r²SCAN+rVV10 predicts that Sn on Te's site in BiSbTe3 in P2/m (an ordered alloy, on the 2n site with 1 Sb + 2 Bi neighbours at a mean 3.04 Å) (remark: this charge state isn't settled) has a distance from the Sn atom to its nearest neighbour, Te (charge +2) of 2.96 Å, a displacement of the Sn atom from the lattice site (charge +2) of 0.91 Å, a distance from the Sn atom to its nearest neighbour, Sb (charge 0) of 2.98 Å, a displacement of the Sn atom from the lattice site (charge 0) of 0.39 Å, a distance from the Sn atom to its nearest neighbour, Sb (charge -2) of 3.00 Å and a displacement of the Sn atom from the lattice site (charge -2) of 0.43 Å.